Calculations on Cl on O's site in rutile GeO2 (space group P42/mnm) (charge +1) with HSE yield a nearest-neighbor Cl–Ge distance of 2.17 Å and a 2nd to 3rd shortest Cl–Ge interatomic distance of 2.18 Å.